First-principles data

According to DFT-r2SCAN, BaMgZnAl2 in Imm2 has a ρλ along the worst axis of 18.7 ×10⁻¹⁶ Ω m².
At the DFT-r2SCAN level, MgPd4GaAl2 in R-3m shows a ρλ along the worst axis of 13.0 ×10⁻¹⁶ Ω m².
At the r²SCAN+rVV10 level, La5Sn2P2 in Cmce shows a ρλ along the worst axis of 46.5 ×10⁻¹⁶ Ω m².
According to DFT-r2SCAN, SrRh2SiAs in I4mm has a ρλ along the worst axis of 19.0 ×10⁻¹⁶ Ω m².
At the DFT-r2SCAN level, Ta5Cr4Fe in P4/mmm shows a ρλ along the worst axis of 42.1 ×10⁻¹⁶ Ω m².
At the DFT-r2SCAN level, Zr5TaSb2 in I4/mcm shows a ρλ along the worst axis of 43.0 ×10⁻¹⁶ Ω m².
At the DFT-r2SCAN level, La2RhSn3 in Cm shows a ρλ along the worst axis of 30.7 ×10⁻¹⁶ Ω m².
At the DFT-r2SCAN level, Y2NiPt3Al4 in P-4m2 shows a ρλ along the worst axis of 29.4 ×10⁻¹⁶ Ω m².
At the DFT-r2SCAN level, DyMgSn in I4/mmm shows a ρλ along the worst axis of 55.5 ×10⁻¹⁶ Ω m².
According to DFT-r2SCAN, La5YAu6 in Immm has a ρλ along the worst axis of 16.7 ×10⁻¹⁶ Ω m².
At the DFT-r2SCAN level, Cu6AsSe2 in C2/c shows a ρλ along the worst axis of 33.9 ×10⁻¹⁶ Ω m².
At the DFT-r2SCAN level, Y2Ir3AuGa4 in P-4m2 shows a ρλ along the worst axis of 27.8 ×10⁻¹⁶ Ω m².
At the DFT-r2SCAN level, ZrNiPt6 in C2/m shows a ρλ along the worst axis of 17.5 ×10⁻¹⁶ Ω m² and a transport spin polarisation of 10 %.
At the DFT-r2SCAN level, Er3Pt4 in R-3 shows a ρλ along the worst axis of 28.5 ×10⁻¹⁶ Ω m².
According to DFT-r2SCAN, La2Mn2Si2N in C2/m has a ρλ along the worst axis of 103 ×10⁻¹⁶ Ω m².
According to DFT-r2SCAN, Y3Al in Immm has a ρλ along the worst axis of 25.1 ×10⁻¹⁶ Ω m².
According to DFT-r2SCAN, Ti4Mo2C3As3 in C2/c has a ρλ along the worst axis of 31.8 ×10⁻¹⁶ Ω m².
At the DFT-r2SCAN level, La4C5Cl2 in C2/m shows a ρλ along the worst axis of 44.0 ×10⁻¹⁶ Ω m².
At the DFT-r2SCAN level, RhPd2Ag in R-3m shows a ρλ along the worst axis of 11.2 ×10⁻¹⁶ Ω m² and a transport spin polarisation of 6 %.
At the DFT-r2SCAN level, La2Y3Pt4 in P21/c shows a ρλ along the worst axis of 36.3 ×10⁻¹⁶ Ω m².
At the DFT-r2SCAN level, TiTa2Ru5B2 in P4/mbm shows a ρλ along the worst axis of 64.3 ×10⁻¹⁶ Ω m².
At the DFT-r2SCAN level, VRh3Zn2 in P4/mmm shows a ρλ along the worst axis of 22.3 ×10⁻¹⁶ Ω m².
According to DFT-r2SCAN, MnNi14Ge in P4/mmm has a ρλ along the worst axis of 10.9 ×10⁻¹⁶ Ω m² and a transport spin polarisation of 64 %.
At the DFT-r2SCAN level, Hf2AlSn in P21/m shows a ρλ along the worst axis of 32.6 ×10⁻¹⁶ Ω m².